Computed values

crystal, theory, mean linear thermal expansion coefficient at 300 K within the full quasi-harmonic approximation (r2SCAN) [ppm/K]
rocksalt SnAs, "r²SCAN+rVV10, fully quasi-harmonic", 19.3